PBEsol gives the (010) surface of HfSnGe2O8 (Cmmm) (9.9 Å film) an electron affinity of 5.68 eV.

r2SCAN+D3(BJ) predicts that cubic Ca2NF(001) surface (Fd-3m) (4.9 Å film) has an electron affinity of 1.46 eV.